DFT results

formula  space group  system  method  Voronoi spin population of the atom [electrons]
diamond cubic Si  Fd-3m  interstitial Mn, charge 0, spin 3/2, about C3v symmetry, nucleus: Si with 4 Si at 2.35 to 2.36 Å, 5.94 Å from the atom with the most spin, mean of 3 alike  r2SCAN on HSE06 geometries  0.000